DFT results

1. Zr3Ru2Cu (P4/mmm): optB88-vdW density of states within about 0.2 eV of the Fermi level 0.635 states/eV per atom
2. D019 WIr3 (P63/mmc), +2.25% shear strain between [11-20] and [1-100]: LDA density of states within about 0.2 eV of the Fermi level 0.545 states/eV per atom
3. MgSn4N5 (Immm): HSE06 density of states within about 0.2 eV of the Fermi level 0.130 states/eV per atom
4. HfMoZr2Si4 (Pmmm), on the lattice of HfMoW2Si4: vdW-DF-cx density of states within about 0.2 eV of the Fermi level 0.477 states/eV per atom
5. manganese tetraboride (Pnnm), +1.5% uniaxial strain along [001], other dimensions held: PBEsol density of states within about 0.2 eV of the Fermi level 0.174 states/eV per atom, spin polarisation near the Fermi level -25.12 %, largest spin moment on one atom 0.571 μB, energy relative to the unstrained cell 2.378 meV/atom, uniaxial stress, positive in tension 7.406 GPa
6. Sc2TiGe (Cmcm), on the lattice of TiNb2Ge: WC density of states within about 0.2 eV of the Fermi level 1.091 states/eV per atom, spin polarisation near the Fermi level -6.69 %, largest spin moment on one atom 0.919 μB
7. ZrMoS2Te2 (P-6m2), on the lattice of TiMoS2Te2: SCAN density of states within about 0.2 eV of the Fermi level 0.717 states/eV per atom
8. BaCu2SnGe (I4mm), +2.4% biaxial strain in the (001) plane, other dimensions held: HSE06 density of states within about 0.2 eV of the Fermi level 0.349 states/eV per atom, energy relative to the unstrained cell 10.84 meV/atom, mean in-plane stress, positive in tension 3.063 GPa